Simulation summary

Al4Sb3As in P-43m, no. 215, palladium at the aluminum position (Pd_Al), atomically ordered alloy | HSE06 | distance from the Pd atom to its nearest neighbour, As (charge +1): 2.46 Å | displacement of the Pd atom from the lattice site (charge +1): 0.26 Å